non-crystalline InGaZnO4 carrying 6.9 OH per nm² of surface, C atom (in C6H15O3Si; bonded to 2 H, O and C; C-O 1.44 Å, C-C 1.51 Å; one of 2 alike) of the adsorbed product of the step O-H* + Si(OEt)4 → O-Si(OEt)3* + EtOH, adsorbed at a surface density of 0.86 × 10¹⁴ per cm² by r2SCAN on r2SCAN+rVV10 geometries (remark: one small patch, and a learned potential made the glass; the surface is metastable, as it has a lower form; the product may have lower forms) → ground-state partial charge on C from Bader analysis 0.49 e, Bader charge on core-ionised C, counting the hole's positive charge -0.57 e, Bader electron gain ΔN of the adsorbate in response to core ionization (overestimates the transferred charge) 0.10, range of initial-state C 1s core-level shifts among like atoms (max − min) 0.10 eV